First-principles data

Within PBEsol+DMFT, trimanganese silicide (space group Pm-3n) is found to have a maximum PM-phase persistent d-shell moment of 0.756 Bohr magnetons, a largest instantaneous d-shell magnetic moment of 2.079 Bohr magnetons and a QP mass enhancement of 1.862.
Ba3Sr2N2S2 (space group Cm) was studied in r²SCAN (remark: doubtful), where its ε_s equals 23.
Within r²SCAN, BeCd3S2Se2 (space group R3m) ((10-10) in-plane biaxial strain of +1%) is found to have a volume per atom of 24 Å^3/atom.
Rb3BiSe4 (space group I-43m) was studied in LDA, where its average electron effective mass equals 0.46 m_e.